Simulation summary

At the DD-PBE0 on HSE06 geometries level, a native silicon interstitial adjacent to a substitutional germanium impurity in diamond cubic Si (charge -1, spin 1/2, about Cs symmetry, nucleus: Si with 4 Si at 2.33 to 2.35 Å, 3.99 Å from the atom with the most spin, mean of 2 alike) (remark: probably depends on the cell's size; sensitive to the k-mesh) shows a spin density integrated over the atom's Voronoi cell of 0.009 electrons.